DFT results

Mg2SeS [P4/mmm]; DFT (LDA) (remark: doubtful); Γ-point frequency of the computational cell's topmost phonon branch: 310.2 cm^-1